Relaxed structures from a DFT study of these cases:
- an N vacancy with added 2 H near the interface of Al2O3 on GaN(0001)
- an N vacancy near the interface of Al2O3 on GaN(0001)

They can include metastable forms and reference structures, such as a clean host or a free molecule. Learned potentials proposed many of the starting structures, and made any amorphous part.

A periodic cell (Al52Ga75H6N74O79, charge +4, net moment 1 μB), relaxed in r2SCAN:
286
Lattice="11.4785 0 0 -0.4415 11.47 0 -0.3313 -0.3754 23.6772" pbc="T T T"
N 0.76 10.1 0.035
N 2.464 3.979 0.144
N 10.886 4.785 0.088
N 6.955 8.573 0.148
N 6.509 0.195 0.216
N 0.281 1.698 0.191
N 3.88 9.375 0.22
N 9.128 10.905 0.221
N 8.657 2.496 0.272
N 4.747 6.313 0.28
N 1.65 7.06 0.264
N 10.021 7.842 0.287
O 7.75 5.516 0.419
Ga 5.096 1.473 0.673
Ga 2.1 2.169 0.753
Ga 10.462 3.017 0.806
Ga 7.208 3.61 0.85
Ga 4.235 4.507 0.808
Ga 1.183 5.247 0.831
Ga 5.633 9.868 0.85
Ga 2.507 10.638 0.763
Ga 10.928 11.345 0.802
Ga 8.271 0.677 0.881
Ga 9.713 6.069 0.903
Ga 3.416 7.61 0.879
Ga 0.33 8.39 0.858
Ga 8.676 9.119 0.893
Ga 6.387 6.965 0.996
N 5.157 1.47 2.654
N 2.078 2.208 2.701
N 10.469 2.992 2.738
N 7.341 3.744 2.748
N 4.273 4.51 2.747
N 2.514 10.641 2.719
N 10.922 11.389 2.739
N 8.262 0.699 2.791
N 1.185 5.283 2.758
N 9.582 6.033 2.788
N 3.398 7.584 2.798
N 0.322 8.349 2.781
N 8.699 9.114 2.81
N 5.625 9.878 2.776
N 6.495 6.836 2.858
Ga 6.477 0.21 3.398
Ga 3.404 0.948 3.373
Ga 0.322 1.703 3.391
Ga 8.706 2.484 3.417
Ga 5.576 3.224 3.408
Ga 2.505 3.988 3.394
Ga 10.919 4.755 3.443
Ga 7.811 5.523 3.425
Ga 4.703 6.294 3.44
Ga 1.633 7.066 3.438
Ga 10.035 7.844 3.439
Ga 3.841 9.383 3.41
Ga 0.769 10.136 3.427
Ga 9.163 10.902 3.435
Ga 6.944 8.637 3.486
N 6.497 0.207 5.337
N 3.41 0.957 5.323
N 0.326 1.711 5.336
N 8.72 2.489 5.349
N 5.616 3.243 5.338
N 2.516 4.006 5.34
N 7.83 5.539 5.346
N 10.922 4.771 5.371
N 4.731 6.314 5.365
N 1.64 7.067 5.374
N 10.043 7.837 5.369
N 6.952 8.626 5.4
N 3.849 9.382 5.351
N 0.765 10.13 5.364
N 9.169 10.904 5.368
Ga 11.375 -0.064 6.024
Ga 8.271 0.699 5.991
Ga 5.167 1.463 5.99
Ga 2.084 2.22 5.992
Ga 10.492 2.98 6.005
Ga 7.39 3.757 5.983
Ga 4.288 4.521 5.968
Ga 1.207 5.285 6.021
Ga 9.595 6.052 5.999
Ga 6.512 6.824 5.986
Ga 3.406 7.6 5.997
Ga 0.328 8.352 6.027
Ga 8.734 9.124 6.023
Ga 5.61 9.901 6.004
Ga 2.523 10.651 6.002
N 8.287 0.694 7.937
N 5.173 1.472 7.933
N 7.412 3.765 7.919
N 4.307 4.537 7.901
N 9.601 6.055 7.933
N 6.535 6.842 7.918
N 3.416 7.612 7.942
N 5.618 9.91 7.946
N -0.084 -0.07 7.978
N 2.089 2.223 7.951
N 10.511 2.976 7.953
N 1.212 5.288 7.984
N 0.341 8.351 7.979
N 8.758 9.126 7.96
N 2.52 10.656 7.95
Ga 5.638 3.264 8.516
Ga 2.565 4.001 8.549
Ga 4.763 6.331 8.503
Ga 6.971 8.642 8.537
Ga 6.518 0.224 8.581
Ga 3.413 0.955 8.587
Ga 0.339 1.698 8.635
Ga 8.734 2.477 8.553
Ga 10.892 4.775 8.581
Ga 7.839 5.556 8.568
Ga 1.667 7.085 8.6
Ga 10.057 7.819 8.606
Ga 3.85 9.404 8.579
Ga 9.187 10.914 8.612
Ga 0.783 10.123 8.652
N 5.653 3.284 10.447
N 4.786 6.351 10.424
N 6.512 0.268 10.542
N 8.751 2.481 10.486
N 2.61 3.995 10.517
N 10.871 4.775 10.544
N 7.824 5.56 10.522
N 6.991 8.691 10.467
N 3.846 9.436 10.539
N 3.408 0.962 10.556
N 0.348 1.675 10.635
N 1.696 7.059 10.594
N 10.069 7.794 10.554
N 0.808 10.084 10.643
N 9.216 10.931 10.566
Ga 1.217 5.23 10.974
Ga 5.171 1.541 11.097
Ga 10.478 2.97 11.139
Ga 7.424 3.755 11.051
Ga 4.388 4.586 11.051
Ga 6.527 6.888 11.07
Ga 3.495 7.623 11.078
Ga 8.773 9.146 11.102
Ga 5.649 9.939 11.075
Ga 8.298 0.719 11.212
Ga 2.113 2.24 11.165
Ga 0.335 8.289 11.246
Ga -0.081 -0.136 11.335
Ga 9.543 6.05 11.265
Ga 2.54 10.684 11.257
H 8.353 0.767 12.762
O 1.071 4.955 12.803
O 6.654 7.366 12.842
O 4.831 1.998 12.903
O 7.393 3.387 12.884
O 4.806 4.787 12.909
O 3.96 7.56 12.863
O 9.077 9.039 12.937
O 5.42 9.978 12.918
O 1.94 2.32 13.098
O 10.476 2.948 13.08
O 9.088 6.156 13.12
O 0.244 7.967 13.151
O -0.269 10.849 13.173
O 2.618 11.131 13.265
Al 5.719 3.382 13.703
Al 0.646 3.456 13.721
Al 8.205 7.693 13.666
Al 4.062 6.101 13.839
Al 0.833 6.415 13.77
Al 5.393 8.325 13.808
Al 8.814 2.833 13.891
Al 4.229 10.719 13.97
Al 3.424 1.975 14.055
Al 10.542 9.287 14.072
Al 1.44 -0.143 14.409
O 2.424 6.25 14.582
O 8.649 1.347 14.94
O 4.19 3.364 14.912
O -0.237 5.588 14.864
Al 9.434 5.754 14.885
O 6.962 8.585 14.881
O 5.254 0.553 15.022
O 5.119 6.79 15.035
O 4.286 9.317 15.002
O 9.588 7.672 15.068
O 6.7 2.944 15.194
O 9.1 4.01 15.15
O 0.71 9.8 15.3
O 9.404 10.22 15.322
O 0.221 0.935 15.384
O 1.09 3.466 15.444
O 2.706 1.017 15.5
Al 6.903 1.153 15.607
Al 10.03 0.449 15.665
O 7.604 5.904 15.703
Al 7.894 9.613 16.001
Al 6.51 7.252 16.131
Al 7.546 4.177 16.231
Al 2.474 6.411 16.297
Al 0.053 4.734 16.418
Al 1.17 1.971 16.522
Al 4.347 0.845 16.628
Al 4.419 3.816 16.576
O 7.072 11.053 16.57
Al 4.029 9.058 16.683
O 2.48 8.118 16.781
O 9.944 5.804 16.916
Al 9.619 7.566 16.906
Al 1.017 9.208 16.912
O 3.528 5.248 17.089
O 7.966 8.211 17.106
O 6.024 1.426 17.218
O 5.969 4.359 17.255
O 1.193 5.742 17.297
O 9.887 0.843 17.383
O 3.736 2.409 17.437
O 5.296 7.967 17.356
O 10.888 8.687 17.419
O 3.897 10.682 17.43
O -0.17 3.259 17.482
O 8.569 3.769 17.707
Al 9.721 2.501 17.881
Al 7.024 0.371 18.123
O 1.386 1.428 18.265
Al 9.199 5.35 18.515
O 1.613 9.843 18.506
Al 2.612 5.376 18.677
Al 5.809 4.622 18.98
O 9.701 7.164 19.045
O 8.163 1.252 19.128
Al 5.021 7.558 19.069
Al 10.269 9.131 19.077
O 8.638 10.008 19.1
Al 1.509 -0.06 19.244
Al 9.81 0.264 19.215
Al 3.409 2.359 19.207
O 5.848 10.673 19.219
O -0.614 10.848 19.243
Al 0.33 3.355 19.349
O 2.167 3.752 19.273
O 4.523 5.883 19.332
Al 4.04 10.564 19.345
O 10.773 4.898 19.411
O 7.475 5.281 19.36
O 3.728 8.732 19.418
O 3.419 0.558 19.567
O 10.315 2.255 19.587
O 1.712 6.614 19.603
Al 1.939 8.409 19.703
O 5.028 3.206 19.816
Al -0.158 6.605 19.819
Al 7.105 9.565 19.757
O 6.471 7.972 19.941
O 0.127 8.443 20.083
Al 8.748 2.106 20.659
O 1.549 -0.303 21.125
Al 7.706 5.225 21.072
O 9.468 0.496 21.172
O 0.537 3.575 21.29
O 3.957 10.587 21.331
O 3.26 2.214 21.408
O 8.957 3.964 21.359
O 2.019 8.648 21.515
O 7.295 9.691 21.534
Al 4.876 3.329 21.641
O 10.807 6.295 21.559
Al 3.131 0.398 21.665
O 3.526 4.661 21.66
O 6.075 4.919 21.736
O 10.017 9.215 21.709
O 8.033 6.832 21.761
O 4.817 7.648 21.767
Al 0.44 9.576 21.758
Al 10.61 4.524 21.867
Al 6.635 8.051 21.873
Al 2.176 3.566 21.956
Al 4.585 5.942 22.116
Al 9.65 7.502 22.133
Al 3.639 8.996 22.051
Al 8.787 10.486 22.057
H -0.07 1.296 22.846
H 6.221 -0.24 22.873
H 8.214 2.089 22.923
H 1.314 6.741 22.921
H 7.09 5.125 23.169
N 3.05 0.523 23.638
N 5.209 2.899 23.593

A periodic cell (Al52Ga75H6N74O79, charge +3), relaxed in r2SCAN:
286
Lattice="11.4785 0 0 -0.4415 11.47 0 -0.3313 -0.3754 23.6772" pbc="T T T"
N 0.769 10.101 0.044
N 6.525 0.195 0.233
N 0.303 1.697 0.207
N 2.492 3.968 0.169
N 10.962 4.801 0.17
N 6.959 8.579 0.153
N 3.888 9.376 0.223
N 9.127 10.896 0.24
N 8.718 2.508 0.302
N 4.777 6.298 0.259
N 1.685 7.061 0.281
N 10.037 7.839 0.312
O 7.935 5.468 0.376
Ga 5.12 1.487 0.667
Ga 2.128 2.162 0.76
Ga 10.513 3.035 0.843
Ga 7.245 3.628 0.818
Ga 4.269 4.496 0.797
Ga 2.52 10.639 0.765
Ga 10.935 11.344 0.799
Ga 8.29 0.694 0.882
Ga 1.238 5.246 0.861
Ga 6.457 6.906 0.908
Ga 3.458 7.603 0.874
Ga 0.354 8.387 0.86
Ga 8.686 9.11 0.906
Ga 5.642 9.864 0.854
Ga 9.784 6.074 0.975
N 5.18 1.469 2.66
N 2.102 2.205 2.714
N 7.37 3.745 2.736
N 4.302 4.508 2.748
N 2.534 10.639 2.725
N 10.94 11.389 2.744
N 8.283 0.705 2.796
N 10.503 2.995 2.774
N 1.227 5.285 2.79
N 6.541 6.814 2.797
N 3.433 7.582 2.797
N 0.352 8.349 2.789
N 8.723 9.112 2.822
N 5.646 9.875 2.781
N 9.63 6.04 2.85
Ga 6.499 0.209 3.393
Ga 3.43 0.947 3.373
Ga 0.348 1.698 3.401
Ga 8.73 2.49 3.416
Ga 5.608 3.224 3.396
Ga 2.541 3.984 3.4
Ga 7.845 5.517 3.42
Ga 4.747 6.289 3.414
Ga 1.668 7.068 3.443
Ga 3.863 9.381 3.407
Ga 0.79 10.137 3.426
Ga 9.18 10.904 3.433
Ga 10.963 4.755 3.47
Ga 10.066 7.853 3.458
Ga 6.964 8.616 3.462
N 6.518 0.204 5.336
N 3.431 0.955 5.326
N 0.348 1.707 5.347
N 5.641 3.242 5.333
N 2.541 4.003 5.349
N 7.853 5.538 5.346
N 4.76 6.314 5.349
N 3.869 9.381 5.349
N 8.741 2.489 5.352
N 10.95 4.769 5.396
N 1.664 7.069 5.381
N 10.067 7.841 5.386
N 6.971 8.617 5.385
N 0.784 10.129 5.366
N 9.187 10.904 5.37
Ga -0.086 -0.067 6.026
Ga 8.29 0.699 5.988
Ga 5.189 1.462 5.983
Ga 2.107 2.218 5.995
Ga 10.512 2.977 6.01
Ga 7.411 3.756 5.981
Ga 4.314 4.521 5.958
Ga 1.235 5.285 6.027
Ga 9.617 6.052 6
Ga 6.535 6.821 5.981
Ga 3.433 7.597 5.988
Ga 0.352 8.353 6.032
Ga 8.749 9.123 6.019
Ga 5.632 9.896 5.993
Ga 2.543 10.65 5.999
N 8.301 0.692 7.935
N 5.188 1.471 7.927
N 7.428 3.764 7.918
N 4.324 4.537 7.894
N 9.616 6.055 7.935
N 6.552 6.84 7.914
N 3.433 7.609 7.935
N 5.635 9.907 7.937
N 2.534 10.654 7.947
N -0.069 -0.072 7.979
N 2.104 2.223 7.953
N 10.525 2.975 7.958
N 1.229 5.288 7.99
N 0.357 8.35 7.983
N 8.771 9.124 7.957
Ga 5.653 3.263 8.508
Ga 2.582 4.001 8.547
Ga 4.78 6.33 8.496
Ga 6.986 8.641 8.534
Ga 6.53 0.222 8.574
Ga 3.429 0.953 8.583
Ga 0.353 1.696 8.634
Ga 8.747 2.474 8.553
Ga 10.906 4.775 8.581
Ga 7.856 5.554 8.567
Ga 1.684 7.086 8.6
Ga 10.071 7.819 8.608
Ga 3.866 9.401 8.571
Ga 9.2 10.911 8.61
Ga 0.798 10.122 8.653
N 5.663 3.284 10.438
N 4.797 6.352 10.414
N 6.516 0.266 10.533
N 3.416 0.959 10.548
N 8.757 2.477 10.485
N 2.619 3.998 10.514
N 10.879 4.775 10.544
N 7.836 5.558 10.521
N 7.002 8.69 10.462
N 3.855 9.432 10.528
N 0.356 1.675 10.63
N 1.705 7.06 10.593
N 10.077 7.792 10.556
N 0.815 10.083 10.637
N 9.225 10.927 10.562
Ga 7.431 3.752 11.046
Ga 4.398 4.587 11.043
Ga 1.226 5.232 10.974
Ga 5.176 1.543 11.089
Ga 10.485 2.969 11.135
Ga 6.536 6.886 11.064
Ga 3.505 7.622 11.073
Ga 8.782 9.143 11.107
Ga 5.657 9.936 11.07
Ga 8.303 0.712 11.208
Ga 2.122 2.24 11.156
Ga 0.342 8.291 11.249
Ga -0.073 -0.136 11.331
Ga 9.552 6.05 11.276
Ga 2.547 10.678 11.256
H 8.342 0.734 12.753
O 1.067 4.964 12.801
O 6.661 7.359 12.831
O 4.822 2.026 12.884
O 7.393 3.39 12.878
O 4.815 4.803 12.892
O 3.96 7.554 12.857
O 9.082 9.033 12.94
O 5.425 9.966 12.909
O 1.936 2.331 13.081
O 10.473 2.956 13.072
O 9.096 6.155 13.132
O 0.242 7.972 13.151
O -0.268 10.861 13.163
O 2.614 11.09 13.222
Al 5.718 3.401 13.696
Al 0.641 3.463 13.715
Al 8.209 7.686 13.67
Al 4.051 6.096 13.84
Al 0.822 6.42 13.777
Al 5.396 8.312 13.802
Al 8.813 2.848 13.889
Al 4.216 10.704 13.947
Al 3.422 2.006 14.044
Al 10.544 9.304 14.082
Al 1.432 -0.124 14.408
O 2.416 6.258 14.583
O 8.625 1.346 14.893
O 4.181 3.403 14.887
O -0.248 5.596 14.868
Al 9.422 5.764 14.921
O 6.962 8.562 14.867
O 5.233 0.559 14.973
O 5.118 6.782 15.024
O 4.281 9.309 14.987
O 9.569 7.679 15.1
O 6.681 2.953 15.19
O 9.091 4.012 15.152
O 0.694 9.809 15.288
O 9.405 10.238 15.304
O 0.195 0.947 15.382
O 2.698 1.007 15.432
O 1.085 3.474 15.43
Al 6.887 1.15 15.561
Al 9.996 0.47 15.675
O 7.591 5.897 15.714
Al 7.911 9.586 15.967
Al 6.498 7.247 16.137
Al 7.535 4.166 16.249
Al 2.449 6.413 16.301
Al 0.039 4.737 16.422
Al 1.134 1.992 16.521
O 7.04 11.013 16.475
Al 4.329 0.836 16.589
Al 4.418 3.828 16.564
Al 4.002 9.058 16.665
O 2.449 8.128 16.764
O 9.924 5.789 16.921
Al 0.989 9.223 16.906
Al 9.6 7.558 16.976
O 3.488 5.232 17.081
O 7.936 8.216 17.113
O 6.013 1.385 17.173
O 5.955 4.374 17.264
O 1.162 5.763 17.296
O 5.262 7.965 17.338
O 9.794 0.871 17.371
O 3.727 2.402 17.367
O 10.849 8.741 17.418
O 3.854 10.682 17.405
O -0.154 3.273 17.482
O 8.561 3.75 17.713
Al 9.748 2.512 17.93
Al 7.014 0.285 18.028
O 1.485 1.364 18.176
Al 9.15 5.328 18.525
O 1.563 9.845 18.507
Al 2.579 5.369 18.69
Al 5.763 4.636 19.002
O 9.678 7.168 19
O 8.049 1.179 19.117
Al 3.325 2.339 19.117
Al 4.971 7.568 19.05
Al 10.252 9.223 19.074
O 8.621 10.037 19.124
Al 1.486 -0.052 19.245
O 5.82 10.624 19.161
O 2.094 3.735 19.254
O 4.453 5.903 19.305
Al 4.014 10.561 19.334
O -0.658 10.925 19.306
Al 9.779 0.408 19.364
Al 0.259 3.387 19.434
O 7.453 5.293 19.352
O 3.677 8.736 19.396
O 10.429 2.162 19.547
O 10.683 4.896 19.466
O 3.412 0.557 19.58
O 1.653 6.619 19.596
O 4.906 3.219 19.726
Al 1.894 8.41 19.703
Al 7.092 9.539 19.735
Al -0.213 6.624 19.832
O 6.415 7.967 19.927
O 0.079 8.476 20.082
Al 7.681 1.524 20.831
O 1.549 -0.303 21.136
Al 7.614 5.363 21.08
O 9.183 0.484 21.212
O 0.501 3.639 21.342
O 3.947 10.569 21.322
O 3.24 2.206 21.443
O 1.99 8.64 21.516
O 7.213 9.712 21.524
Al 4.915 3.273 21.576
O 3.473 4.657 21.641
O 5.973 4.932 21.582
O 10.822 6.356 21.584
Al 3.139 0.403 21.657
O 7.988 6.97 21.736
O 9.991 9.238 21.741
O 8.819 4.348 21.772
O 4.777 7.644 21.771
Al 0.421 9.583 21.762
Al 10.555 4.584 21.943
Al 6.573 8.088 21.88
Al 2.162 3.56 21.975
Al 4.55 5.917 22.078
Al 3.61 8.991 22.051
Al 8.72 10.452 22.081
Al 9.626 7.519 22.156
H 6.23 -0.226 22.889
H -0.059 1.324 22.862
H 1.333 6.727 22.937
H 8.368 2.15 22.955
H 7.964 4.841 23.141
N 3.072 0.516 23.649
N 5.23 2.912 23.608

A periodic cell (Al52Ga75H6N74O79, charge +5), relaxed in HSE06:
286
Lattice="11.4785 0 0 -0.4415 11.47 0 -0.3313 -0.3754 23.6772" pbc="T T T"
N 0.749 10.1 0.041
N 2.449 3.976 0.144
N 10.856 4.768 0.071
N 6.505 0.193 0.226
N 0.272 1.693 0.219
N 6.949 8.572 0.151
N 3.874 9.373 0.22
N 8.649 2.483 0.298
N 4.74 6.312 0.276
N 1.637 7.057 0.265
N 10.012 7.842 0.285
N 9.119 10.886 0.271
O 7.735 5.506 0.411
Ga 5.084 1.462 0.676
Ga 2.088 2.164 0.764
Ga 10.454 3.005 0.839
Ga 7.202 3.604 0.849
Ga 4.224 4.508 0.811
Ga 1.165 5.246 0.83
Ga 2.499 10.635 0.767
Ga 10.921 11.34 0.831
Ga 8.264 0.663 0.919
Ga 9.707 6.07 0.903
Ga 3.404 7.608 0.882
Ga 0.321 8.389 0.866
Ga 8.669 9.109 0.915
Ga 5.624 9.865 0.861
Ga 6.376 6.966 1.002
N 5.149 1.467 2.652
N 2.072 2.205 2.706
N 7.333 3.737 2.743
N 4.266 4.505 2.741
N 2.507 10.637 2.719
N 8.253 0.694 2.817
N 10.461 2.989 2.759
N 1.173 5.278 2.753
N 9.575 6.028 2.784
N 3.391 7.579 2.797
N 0.314 8.346 2.784
N 8.69 9.104 2.825
N 5.618 9.872 2.782
N 10.916 11.384 2.76
N 6.486 6.831 2.857
Ga 6.466 0.204 3.409
Ga 3.397 0.944 3.378
Ga 0.317 1.699 3.405
Ga 8.696 2.48 3.432
Ga 5.569 3.219 3.41
Ga 2.496 3.985 3.396
Ga 7.803 5.518 3.426
Ga 4.696 6.29 3.442
Ga 1.625 7.061 3.439
Ga 10.028 7.837 3.448
Ga 3.833 9.378 3.415
Ga 0.764 10.13 3.437
Ga 10.911 4.753 3.453
Ga 6.936 8.63 3.496
Ga 9.157 10.893 3.45
N 6.488 0.203 5.343
N 3.404 0.953 5.325
N 0.321 1.707 5.345
N 5.609 3.24 5.336
N 2.51 4.004 5.339
N 7.824 5.535 5.345
N 8.713 2.486 5.358
N 10.916 4.768 5.375
N 4.725 6.308 5.364
N 1.635 7.062 5.373
N 10.038 7.83 5.374
N 6.944 8.62 5.406
N 3.843 9.377 5.353
N 0.761 10.124 5.369
N 9.163 10.898 5.379
Ga 11.37 -0.069 6.028
Ga 8.264 0.695 5.995
Ga 5.161 1.46 5.992
Ga 2.08 2.217 5.995
Ga 10.486 2.977 6.009
Ga 7.382 3.755 5.987
Ga 4.282 4.517 5.969
Ga 1.202 5.282 6.022
Ga 9.588 6.047 6.002
Ga 6.505 6.819 5.988
Ga 3.401 7.595 5.997
Ga 0.324 8.346 6.028
Ga 8.727 9.117 6.027
Ga 5.603 9.896 6.007
Ga 2.519 10.647 6.004
N 8.282 0.691 7.939
N 5.168 1.47 7.934
N 7.404 3.764 7.921
N 4.302 4.533 7.901
N 9.595 6.05 7.935
N 6.528 6.837 7.919
N 3.413 7.607 7.942
N 5.614 9.906 7.947
N -0.088 -0.074 7.979
N 2.086 2.22 7.952
N 10.507 2.974 7.955
N 1.207 5.284 7.985
N 0.338 8.346 7.979
N 8.752 9.12 7.963
N 2.517 10.652 7.952
Ga 8.728 2.476 8.548
Ga 5.631 3.261 8.515
Ga 2.56 3.999 8.547
Ga 4.758 6.326 8.504
Ga 6.965 8.637 8.535
Ga 6.513 0.221 8.577
Ga 3.411 0.952 8.583
Ga 0.334 1.695 8.63
Ga 10.888 4.772 8.578
Ga 7.834 5.553 8.567
Ga 1.664 7.081 8.596
Ga 10.053 7.815 8.602
Ga 3.847 9.399 8.574
Ga 0.779 10.118 8.644
Ga 9.182 10.909 8.605
N 5.648 3.28 10.45
N 4.783 6.347 10.427
N 6.507 0.265 10.537
N 8.746 2.485 10.481
N 2.605 3.994 10.514
N 10.868 4.773 10.543
N 7.818 5.56 10.523
N 6.985 8.687 10.468
N 3.844 9.431 10.536
N 3.408 0.96 10.556
N 0.344 1.671 10.633
N 1.696 7.055 10.593
N 10.066 7.79 10.551
N 0.808 10.08 10.636
N 9.212 10.925 10.559
Ga 7.417 3.754 11.044
Ga 4.383 4.581 11.048
Ga 1.213 5.228 10.968
Ga 5.17 1.538 11.092
Ga 10.474 2.968 11.128
Ga 6.522 6.887 11.068
Ga 3.494 7.62 11.074
Ga 8.768 9.141 11.089
Ga 5.646 9.938 11.071
Ga 8.295 0.719 11.193
Ga 2.111 2.238 11.151
Ga 0.334 8.284 11.232
Ga 2.541 10.68 11.234
Ga -0.085 -0.144 11.313
Ga 9.54 6.048 11.255
H 8.355 0.775 12.746
O 1.067 4.956 12.801
O 6.645 7.364 12.847
O 4.842 1.984 12.913
O 7.388 3.398 12.885
O 4.801 4.776 12.914
O 3.966 7.564 12.863
O 9.071 9.027 12.926
O 5.413 9.982 12.917
O 1.95 2.325 13.087
O 10.473 2.956 13.077
O 9.081 6.149 13.123
O 0.247 7.963 13.143
O -0.273 10.822 13.159
O 2.619 11.132 13.278
Al 0.651 3.45 13.701
Al 5.723 3.376 13.703
Al 8.199 7.686 13.654
Al 4.081 6.107 13.828
Al 0.849 6.418 13.762
Al 5.39 8.337 13.804
Al 8.808 2.855 13.874
Al 3.429 1.984 14.045
Al 10.538 9.262 14.042
Al 4.238 10.732 13.975
Al 1.452 -0.185 14.37
O 2.44 6.248 14.574
O 8.642 1.347 14.884
O 4.206 3.354 14.924
O -0.228 5.609 14.864
Al 9.443 5.755 14.876
O 6.965 8.591 14.881
O 5.284 0.548 15.044
O 5.113 6.798 15.048
O 9.597 7.677 15.049
O 4.3 9.332 15.011
O 6.713 2.955 15.205
O 9.111 4.007 15.166
O 0.252 0.93 15.324
O 0.718 9.793 15.307
O 9.408 10.224 15.303
O 1.095 3.457 15.425
Al 10.05 0.462 15.536
O 2.738 1.036 15.505
Al 6.923 1.165 15.611
O 7.616 5.913 15.725
Al 7.899 9.625 15.989
Al 6.516 7.265 16.127
Al 7.555 4.186 16.239
Al 2.542 6.431 16.281
Al 1.266 1.927 16.444
Al 0.115 4.768 16.394
Al 4.375 0.856 16.634
Al 4.448 3.815 16.581
O 7.105 11.07 16.599
Al 4.048 9.076 16.69
O 2.505 8.131 16.782
O 9.969 5.828 16.932
Al 9.629 7.583 16.864
Al 1.024 9.196 16.912
O 3.561 5.25 17.097
O 7.988 8.227 17.095
O 6.058 1.443 17.233
O 9.865 0.929 17.252
O 5.989 4.353 17.281
O 1.247 5.767 17.281
O 5.312 7.981 17.367
O -0.586 8.679 17.434
O 3.909 10.698 17.448
O 3.773 2.415 17.462
O -0.1 3.348 17.494
O 8.594 3.777 17.723
Al 9.827 2.59 17.767
Al 7.027 0.378 18.145
O 1.387 1.377 18.169
Al 9.203 5.381 18.513
O 1.604 9.831 18.515
Al 2.604 5.391 18.656
Al 9.82 0.232 18.912
Al 5.806 4.634 18.997
O 9.697 7.171 19.088
Al 5.028 7.574 19.081
Al 10.26 9.105 19.094
O 8.628 10.031 19.07
Al 1.505 -0.057 19.217
O 8.207 1.195 19.212
Al 3.444 2.368 19.228
O 5.841 10.7 19.246
O -0.636 10.854 19.214
Al 0.369 3.396 19.33
O 2.188 3.754 19.269
O 4.534 5.894 19.346
O 7.484 5.269 19.374
O 3.724 8.736 19.425
Al 4.026 10.57 19.355
O 10.418 2.189 19.481
O 10.739 4.887 19.457
O 3.402 0.573 19.574
O 1.688 6.611 19.607
Al 1.932 8.41 19.716
Al -0.174 6.608 19.85
Al 7.105 9.595 19.775
O 5.069 3.196 19.867
O 6.476 8 19.953
O 0.116 8.445 20.115
Al 9.017 2.095 20.571
O 1.527 -0.298 21.105
Al 7.692 5.211 21.078
O 0.516 3.567 21.273
O 8.891 3.805 21.314
O 3.938 10.598 21.328
O 3.24 2.23 21.405
O 9.34 0.702 21.526
O 2.014 8.658 21.519
O 7.313 9.71 21.541
O 10.751 6.273 21.57
Al 3.103 0.4 21.666
Al 4.801 3.361 21.673
O 3.494 4.683 21.664
O 6.064 4.899 21.737
O 9.991 9.256 21.706
O 8.023 6.811 21.766
O 4.819 7.656 21.765
Al 0.433 9.587 21.769
Al 10.582 4.5 21.858
Al 6.636 8.065 21.884
Al 2.148 3.571 21.966
Al 4.577 5.955 22.117
Al 9.63 7.526 22.137
Al 3.633 9.004 22.054
Al 8.771 10.54 22.115
H 6.223 -0.26 22.888
H -0.104 1.285 22.878
H 1.304 6.744 22.926
H 8.346 1.985 22.971
H 7.055 5.131 23.174
N 3.037 0.524 23.634
N 5.204 2.891 23.574
